formula  symmetry  case  functional  surface formation energy [J m⁻²]
C13 P1 Si12(210) surface  I-4  -  r2SCAN meta-GGA  3.2
zincospiroffite (Zn2Te3O8)  -  (110) facet  r2SCAN meta-GGA  0.4